DFT results

With r²SCAN, we obtain for Ti2Nb2Al4Si2C9 [P-3m1] a volume of 10.9 Å³ per atom.